Calculated properties

Crystal	Symmetry	Method	Calculated minimum direct band gap [eV]	Calculated band-gap energy (incl. SOC) [eV]
Cd1 Cu1 Rb1 S2	Cmme	HSE06 hybrid DFT	3.39	3.07